Task: estimate the GGA-PBEsol result for rs-MgO (16-f.u. supercell, 1 Mg replaced with Be) ((111) film clamped to the lattice of NbN, space group Cm, pseudocubic axes a ≤ b ≤ c, single domain at 0 K and fixed strain) (remark: the same calculation in r2SCAN+rVV10 missed its lab check; r2SCAN+rVV10 misses the rise in permittivity seen in real (Be,Mg)O films).
Answer: lowest principal static dielectric constant 12.3, middle eigenvalue of the static dielectric tensor 12.9 and static dielectric constant κ along the highest-permittivity principal axis 13.2

Q: What does LDA give for silicon-alloyed rutile TiO2 containing 1 Si in place of Ti per 8 formula units (film with 0% biaxial strain in the (110) plane, C2/m symmetry, ideal rutile frame with a ≤ b, single-domain state at constant strain and 0 K) (remark: the same calculation in r2SCAN+rVV10 missed its lab check; for one orientation of the dopants; undoped rutile TiO2 comes out much too soft)?
A: The lowest principal static dielectric constant is 77.3, the middle eigenvalue of the static dielectric tensor is 83.6 and the static dielectric constant κ along the highest-permittivity principal axis is 123.

Q: What does GGA-PBEsol give for a rutile TiO2 supercell (8 formula units) with 1 Ga substituting for Ti and 1 Cl for O (single-domain Cm phase, lowest-energy configuration sampled, clamped at its stress-free lattice, 0 K, parent rutile axes ordered a ≤ b) (remark: the same calculation in r2SCAN+rVV10 missed its lab check; the cell is polar, so this may be a frozen ferroelectric's response; undoped rutile TiO2 comes out much too soft)?
A: The lowest principal static dielectric constant is 27.2, the middle eigenvalue of the static dielectric tensor is 83.6 and the static dielectric constant κ along the highest-permittivity principal axis is 146.

Q: What does LDA give for an anatase TiO2 supercell of 8 formula units with 1 Ti replaced by Ca and 1 O vacancy (T = 0 K, single domain, strain fixed at the zero-stress geometry, most favorable configuration found, SG Cm, ideal anatase cell axes, a ≤ b) (remark: the same calculation in r2SCAN+rVV10 missed its lab check; the anatase cell is probably only metastable; the cell is polar, so this may be a frozen ferroelectric's response)?
A: The lowest principal static dielectric constant is 20.1, the middle eigenvalue of the static dielectric tensor is 32.5 and the static dielectric constant κ along the highest-permittivity principal axis is 39.7.

Task: estimate the LDA result for perovskite-phase SrTiO3 (pseudomorphic (110) layer, in-plane strain εxx = εyy = -0.5%, C2/m, pseudocubic axes b ≥ a, one domain, constant-strain conditions at 0 K) (remark: the same calculation in r2SCAN+rVV10 missed its lab check; functionals disagree on whether it's polar; omits the quantum motion that keeps real SrTiO3 non-polar).
Answer: lowest principal static dielectric constant 381, middle eigenvalue of the static dielectric tensor 403 and static dielectric constant κ along the highest-permittivity principal axis 530

Task: estimate the r2SCAN+rVV10 with PBEsol's Born charges and ε∞ result for rutile-structured TiO2 ((101) film strained 25% of the way to the lattice of RuO2, space group P21/c, the ideal rutile cell's axes, single domain at 0 K and fixed strain) (remark: this method missed its lab check; functionals disagree over twofold along one direction; undoped rutile TiO2 comes out much too soft).
Answer: lowest principal static dielectric constant 226, middle eigenvalue of the static dielectric tensor 251 and static dielectric constant κ along the highest-permittivity principal axis 383

Task: estimate the LDA result for rs-MgO (16-f.u. supercell, 1 Mg replaced with Be) ((111) film at +2% biaxial strain, space group Cm, pseudocubic axes a ≤ b ≤ c, single domain at 0 K and fixed strain) (remark: the same calculation in r2SCAN+rVV10 missed its lab check; r2SCAN+rVV10 misses the rise in permittivity seen in real (Be,Mg)O films).
Answer: lowest principal static dielectric constant 10.2, middle eigenvalue of the static dielectric tensor 10.4 and static dielectric constant κ along the highest-permittivity principal axis 10.8

Q: What does GGA-PBEsol give for rutile-phase TiO2 containing 2 Al in place of Ti and 1 vacant O site per 8 formula units (lowest-energy configuration found, (110) film under +2% biaxial strain, space group Cm, ideal rutile axes with a ≤ b, single domain at 0 K and constant strain) (remark: the same calculation in r2SCAN+rVV10 missed its lab check; the cell is polar, so this may be a frozen ferroelectric's response; undoped rutile TiO2 comes out much too soft)?
A: The lowest principal static dielectric constant is 34.3, the middle eigenvalue of the static dielectric tensor is 49.7 and the static dielectric constant κ along the highest-permittivity principal axis is 66.5.

Task: estimate the GGA-PBEsol result for hafnium-alloyed rutile TiO2 containing 1 Hf in place of Ti per 16 formula units (stress-free, space group Fmm2, the ideal rutile cell's axes a ≤ b, single domain at 0 K and fixed strain) (remark: the same calculation in r2SCAN+rVV10 missed its lab check; a very soft mode makes the permittivity uncertain along one axis; functionals disagree over twofold along one direction; functionals disagree on whether it's polar; the cell is polar, so this may be a frozen ferroelectric's response; undoped rutile TiO2 comes out much too soft).
Answer: lowest principal static dielectric constant 530, middle eigenvalue of the static dielectric tensor 570 and static dielectric constant κ along the highest-permittivity principal axis 930

Q: What does r2SCAN+rVV10 with PBEsol's Born charges and ε∞ give for a rutile-type TiO2–SnO2 superlattice with (110) interfaces (cation planes per layer: 2/1, stress-free, SG P2/m, axes: ideal rutile with a ≤ b, single domain, const. strain, T = 0 K) (remark: this method missed its lab check; the rutile cell can't hold a distortion that may lower it; undoped rutile TiO2 comes out much too soft)?
A: The lowest principal static dielectric constant is 24.7, the middle eigenvalue of the static dielectric tensor is 33.1 and the static dielectric constant κ along the highest-permittivity principal axis is 376.

Q: What does r2SCAN+rVV10 with PBEsol's Born charges and ε∞ give for a rutile TiO2 supercell (8 formula units) with 2 La substituting for Ti and 2 F for O (energetically most favorable arrangement found, no external stress, P1 space group, axes of the rutile parent cell with a ≤ b, single-domain fixed-cell response at 0 K) (remark: this method missed its lab check; the rutile cell is partly reconstructed; undoped rutile TiO2 comes out much too soft)?
A: The lowest principal static dielectric constant is 13.1, the middle eigenvalue of the static dielectric tensor is 41.1 and the static dielectric constant κ along the highest-permittivity principal axis is 47.1.

Q: What does r2SCAN+rVV10 with PBEsol's Born charges and ε∞ give for an anatase TiO2 supercell of 8 formula units with 1 Al substituting for Ti and 1 Cl for O (most stable of the configurations tested, unstressed P1 structure, axes as in ideal anatase with a ≤ b, single-domain constant-strain values at 0 K) (remark: this method missed its lab check; the cell is polar, so this may be a frozen ferroelectric's response)?
A: The lowest principal static dielectric constant is 23.1, the middle eigenvalue of the static dielectric tensor is 39.7 and the static dielectric constant κ along the highest-permittivity principal axis is 62.5.

Task: estimate the GGA-PBEsol result for a rutile TiO2 supercell (8 formula units) with 1 Sc substituting for Ti and 1 Cl for O (single-domain Cm phase, lowest-energy configuration sampled, clamped at its stress-free lattice, 0 K, parent rutile axes ordered a ≤ b) (remark: the same calculation in r2SCAN+rVV10 missed its lab check; the cell is polar, so this may be a frozen ferroelectric's response; undoped rutile TiO2 comes out much too soft).
Answer: lowest principal static dielectric constant 28.5, middle eigenvalue of the static dielectric tensor 59.7 and static dielectric constant κ along the highest-permittivity principal axis 126

Task: estimate the r2SCAN+rVV10 with PBEsol's Born charges and ε∞ result for rutile-structured TiO2 ((101) film at -3% biaxial strain, space group P21/c, the ideal rutile cell's axes, single domain at 0 K and fixed strain) (remark: this method missed its lab check; undoped rutile TiO2 comes out much too soft).
Answer: lowest principal static dielectric constant 125, middle eigenvalue of the static dielectric tensor 146 and static dielectric constant κ along the highest-permittivity principal axis 291

Task: estimate the LDA result for the Ruddlesden-Popper phase Ba2TiO4 (stress-free, space group I4/mmm, the ideal Ruddlesden-Popper cell's axes a ≤ b, single domain at 0 K and fixed strain) (remark: the same calculation in r2SCAN+rVV10 missed its lab check; functionals disagree over twofold along one direction; functionals give different space groups).
Answer: lowest principal static dielectric constant 19.8, middle eigenvalue of the static dielectric tensor 331 and static dielectric constant κ along the highest-permittivity principal axis 331

Task: estimate the LDA result for rutile-structured TiO2 ((110) film strained 50% of the way to the lattice of WO2, space group Imma, the ideal rutile cell's axes a ≤ b, single domain at 0 K and fixed strain) (remark: the same calculation in r2SCAN+rVV10 missed its lab check; undoped rutile TiO2 comes out much too soft).
Answer: lowest principal static dielectric constant 76.8, middle eigenvalue of the static dielectric tensor 81.9 and static dielectric constant κ along the highest-permittivity principal axis 156